When NbWC$_2$ in Imm2, No. 44 is calculated with BEEF-vdW, the calculated energy gap is 0.0 eV. We ran r2SCAN on Rh$_3$In$_4$ in R$\bar{3}$m, No. 166 and found that its cell length a is 4.506 Å and its c-axis length is 21.86 Å.